Computed values

When ordered Hg0.5Zn0.5PbBi2 (space group I-4, #82) is calculated with HSE06, the formation energy from the elements is 0.1 eV/atom.
When thoreaulite (SnTa2O6) is calculated with vdW-DF-cx (remark: doubtful: it includes the strain energy of another functional's geometry), the formation energy from the elements is -2.8 eV/atom.
When ordered GaTe0.25Se0.25S0.5 (space group Cm, #8) is calculated with MS2 (remark: doubtful: it includes the strain energy of another functional's geometry), the formation energy from the elements is -0.5 eV/atom.
When MgZrRuAu (space group P4mm, #99) is calculated with r2SCAN, the formation energy from the elements is -0.5 eV/atom.
We ran PBEsol on ordered ZnS0.75Te0.25 (space group P-4m2, #115) and found that its formation energy from the elements is -0.7 eV/atom.
When HfZrCu (space group I4mm, #107) is calculated with MS2 (remark: doubtful: it includes the strain energy of another functional's geometry), the formation energy from the elements is -0.2 eV/atom.
We ran HSE06 on Sc2ZrGaC (space group P4/mmm, #123) and found that its formation energy from the elements is -0.8 eV/atom.
When Pd3PtAl8 (space group Pm-3m, #221) is calculated with PBEsol, the formation energy from the elements is -0.7 eV/atom.
When NaHTe (space group P21/m) is calculated with MACE-MPA-0 (machine-learned potential) (remark: doubtful: it relaxed to a cell whose proportions differ from the given one's by over 8%), the formation energy from the elements is -0.4 eV/atom.
When ordered Hf0.25Zr0.75TaN (space group I4mm, #107) is calculated with MACE-MPA-0 (machine-learned potential), the formation energy from the elements is -1.2 eV/atom.
We ran rMS-RPBEl on WNi2 (space group P6/mmm, #191) and found that its formation energy from the elements is 0.0 eV/atom.
When Ta3CuAl2 (space group Pm, #6) is calculated with LDA (remark: doubtful: it includes the strain energy of another functional's geometry), the formation energy from the elements is 0.0 eV/atom.
We ran HSE06 on Ir2ZnGa (space group P4/mmm, #123) and found that its formation energy from the elements is -0.5 eV/atom.
When MgTiIrPt (space group I-4m2, #119) is calculated with r2SCAN, the formation energy from the elements is -0.9 eV/atom.
When CdAs2 (space group P-3m1) is calculated with RPA@r2SCAN (remark: doubtful: it includes the strain energy of another functional's geometry), the formation energy from the elements is 0.1 eV/atom. In experiments on CdAs2 (I4122), the formation enthalpy is -4.2 kcal/mol (298 K).
When LaAuAl5 (space group P4/mmm, #123) is calculated with SCAN+rVV10, the formation energy from the elements is -0.4 eV/atom.
When NiZnGe (space group P4/nmm) is calculated with PBEsol, the formation energy from the elements is -0.2 eV/atom.
When CaLaTi4Ir6 (space group I4/mmm, #139) is calculated with vdW-DF (remark: doubtful: it includes the strain energy of another functional's geometry), the formation energy from the elements is -0.8 eV/atom.
When TiZrGe (space group P4/nmm, #129) is calculated with r2SCAN, the formation energy from the elements is -0.5 eV/atom.
We ran HSE06 on PbSi4C (space group Imm2, #44) and found that its formation energy from the elements is 0.6 eV/atom.
We ran GAM on La2AuCu (space group P4/mmm, #123) and found that its formation energy from the elements is -0.3 eV/atom.
We ran PBEsol on CaAlSnH (space group P3m1, #156) and found that its formation energy from the elements is -0.4 eV/atom.
We ran PET-OMAD-S (machine-learned potential) on GeSi9 (space group Imm2) and found that its formation energy from the elements is 0.0 eV/atom.
We ran r2SCAN+rVV10 on Cs4AuCuAs2 (space group C2/m, #12) and found that its formation energy from the elements is -0.5 eV/atom.
When RuAuO3 (space group Pmmm, #47) is calculated with HSE06, the formation energy from the elements is -0.4 eV/atom.
When ordered MoSi0.5Ge1.5 (space group Cm, #8) is calculated with SCAN (remark: doubtful: it includes the strain energy of another functional's geometry), the formation energy from the elements is -0.2 eV/atom.
When WInO4 (space group P21/c, #14) is calculated with PBEsol, the formation energy from the elements is -1.9 eV/atom.
We ran r2SCAN on Cd3SnSe4 (space group I-42m, #121) and found that its formation energy from the elements is -0.6 eV/atom.
When In2GaAs3 (space group Imm2, #44) is calculated with r2SCAN+D3(BJ) (remark: doubtful: it includes the strain energy of another functional's geometry), the formation energy from the elements is -0.4 eV/atom.
We ran RPA@r2SCAN on Li2TeF6 (space group P-31m, #162) and found that its formation energy from the elements is -2.5 eV/atom.
We ran optB86b-vdW on Hf3Ni2Cu (space group P4/mmm, #123) and found that its formation energy from the elements is -0.3 eV/atom.
When Ba2Au (space group Cmce, #64) is calculated with PBEsol, the formation energy from the elements is -0.5 eV/atom.